First-principles data

(10-10) α-quartz SiO2 bearing 7.6 vicinal OH groups per nm², etch step (*O)SiF3 + HF(g) + NH3(g) → *OH + NH3(g) + SiF4(g) (HF breaking the last Si-O back bond, with NH3 as the proton's relay; once the site has reacted with 2 HF), 1.31 nm² cell
functional: r2SCAN+rVV10
remark: not checked against measurements
reaction energy from separated reactants to separated products: -0.07 eV
ΔEr for the most favorable site identified (isolated reactants → isolated products): -0.25 eV
reaction energy from separated reactants to adsorbed products: -1.25 eV

amorphous Ti45C30N25 (a-Ti45C30N25), melt-quenched
functional: DFT (PBEsol)
remark: some light atoms bonded to each other; a learned potential made the glass
typical distance from each N atom to its closest N neighbor: 2.73 Å
typical distance from N to its nearest C neighbor: 2.79 Å
typical distance from N to its nearest Ti neighbor: 1.97 Å
typical distance from each C atom to its closest C neighbor: 1.43 Å
typical distance from C to its nearest Ti neighbor: 2.08 Å
typical distance from each Ti atom to its closest Ti neighbor: 2.79 Å

bare RuAl(110), ordered monolayer of the phosphonic acid C4H11O3P (R-PO(OH)2 → RPO3* + H2, R = butyl)
functional: rev-vdW-DF2
remark: this kind of calculation missed its lab check; r2SCAN+rVV10's magnetism here may be an artefact; at one density or more, the molecules pull a cation off the surface, and may etch it
more stable of the coverages 3.19 and 3.99 by energy per molecule: 3.19 molecules/nm²

beta-Si3N4 (space group P63/m), Al on Si's site next to O on N's site, on the N site with 3 Si neighbours at a mean 1.73 Å, net spin 1 μB at charge -1 and 0 μB at charge -2
functional: DFT (r2SCAN)
remark: one charge is never the lowest (negative U); the pair isn't bound at some charges; such barriers missed their lab check, and real ones can be far lower
classical electron capture barrier at charge -1 from the configuration coordinate diagram: 0.00 eV
Marcus-theory energy barrier to electron capture, initial charge -1: 0.00 eV
Marcus barrier for valence-band hole capture by the -2 charge state: 1.09 eV

a-Ga-Zn-O (cation ratio Ga:Zn = 1:1), Zn atom (bonded to 4 O; 3.43 Å from the defect) at interstitial H (charge -1; as H on metal; nearest metals Ga at 1.6 Å, Ga at 2.5 Å, Zn at 2.7 Å, Ga at 2.8 Å and Zn at 3.0 Å)
functional: DFT (r2SCAN)
remark: such values missed their lab check; a learned potential made the glass; usually not the lowest form at this charge; includes a lasting rearrangement of the glass
⁶⁷Zn quadrupolar coupling constant C_Q: 22.2 MHz
quadrupolar asymmetry parameter ηQ: 0.65

bixbyite In2O3 (space group Ia-3, no. 206), complex of Ga incorporated on the In sublattice and Si incorporated on the In sublattice, charge +1, on the In site with 6 O at 2.13 to 2.23 Å
functional: DFT (r2SCAN)
2-atom average of the In net atomic charge (Bader) at 4.2 Å from the defect center: 1.92 e
Bader charge of one O atom 4.3 Å from the defect center: -1.27 e
Bader charge of one In atom 4.5 Å from the defect center: 1.94 e
Bader charge of one In atom 5.2 Å from the defect center: 1.95 e
Bader charge of one O atom 5.3 Å from the defect center: -1.27 e

adsorbate-free Ru(0001), C atom (bonded to N and 3 C; one of 2 alike) of intact adsorbed SiH2(NHtBu)2, coverage 0.63 per nm²
functional: RPBE ΔSCF on r2SCAN+rVV10 geometries
remark: its lab check passed, but had no case like this; at best metastable, as a reacted form is lower
EB(C 1s) (EF = 0, calibrated to one experimental line): 285.83 eV

a-In-Zn-O (cation ratio In:Zn = 2:1), Zn atom (bonded to 4 O at 1.94 to 1.99 Å), defect-free, quenched sample 3
functional: r2SCAN with semicore states
remark: such values missed their lab check; a learned potential made the glass
⁶⁷Zn quadrupolar coupling constant C_Q: -9.4 MHz

W (space group Pm-3n), P migration by the interstitial mechanism
functional: PBEsol + harmonic transition-state theory on rescaled r2SCAN geometries and vibrations
remark: not checked against measurements; most of the impurity would be trapped at vacancies, so a measured diffusivity would be lower
log10 of the diffusion coefficient in m²/s at 100 °C: -12.7
log10 of the diffusion coefficient in m²/s at 400 °C: -9.7
log10 of the diffusion coefficient in m²/s at 800 °C: -8.4
apparent activation energy of the diffusion coefficient at 400 °C: 0.49 eV
log₁₀[D₀/(m² s⁻¹)] at 400 °C: -6.1

amorphous In-Ga oxide (In:Ga = 1:2), O atom (bonded to 2 In and 1 Ga; 3.92 Å from the defect) at an O vacancy (charge +2; the missing O was bonded to 2 In and 1 Ga; nearest metals In at 1.6 Å, Ga at 2.6 Å, In at 2.6 Å, Ga at 3.1 Å and Ga at 3.6 Å)
functional: DFT (r2SCAN)
remark: such values missed their lab check; a learned potential made the glass; includes a lasting rearrangement of the glass
¹⁷O C_Q: 4.10 MHz
quadrupolar asymmetry parameter ηQ: 0.30

3-layer stack of α-In2Se3 (fourfold side down) in AbBcA CaAbC BcCaB stacking, sites lettered from the bottom, anions in capitals
functional: r2SCAN+rVV10
remark: not checked against measurements; rough, as the gap is nearly or fully closed
valence-band maximum (VBM) aligned to the vacuum above the slab (at a fraction 0.30 of the Γ→M line): -6.706 eV
layer 1 character of the valence-band maximum (bottom layer = 1): 0.00 %
layer 2 character of the valence-band maximum (bottom layer = 1): 0.00 %
layer 3 character of the valence-band maximum (bottom layer = 1): 100 %
conduction band minimum at Γ relative to the top vacuum level: -6.780 eV
share of the CBM partial charge density in layer 1 from the bottom: 0.00 %

O interstitial in 5:1:6 (In:Ga:Zn) amorphous In-Ga-Zn oxide, at a site where it rests at charge 0 as a peroxide ion, with O bonded to Zn at 1.97 Å, Zn at 1.99 Å, and O bonded to In at 2.15 Å, In at 2.24 Å, Fermi level at the conduction band minimum, against ½O2
functional: HSE06 (relaxed in HSE06)
remark: a learned potential made the glass; not checked against measurements, and a related check on crystals missed; one site in one model; includes a lasting rearrangement of the glass
formation energy in charge state -2: -0.40 eV